Ba2MgWO6 (Fm-3m) by a learned potential, quasi-harmonic to first order, on a structure that the potential relaxed and DFT didn't => axial thermal expansivity (1/c)(dc/dT) at room temperature from an ML potential 9.9 ppm/K [expt.: linear thermal expansion coefficient 12 10⁻⁶/K (cubic perovskite, 298 to 1473 K)]